orthorhombic FeMn2Pt2Ni4 (space group Immm) | GGA-PBEsol (remark: not the ground state) | mean Mn–neighbor distance (12 nearest neighbors): 2.581 angstrom